compound, space group, system, theory, remark, result
PdSi, "P6_3/mmc, #194", at 3 GPa, HSE12, doubtful: it includes the strain energy of another functional's geometry, enthalpy with the Pnma phase taken as zero 200.5 meV atom⁻¹
α-NiMoO4, C2/m, "+2.4% biaxial strain in the (001) plane, other dimensions held", DFT (r2SCAN), doubtful, electron band mass 1.89 m₀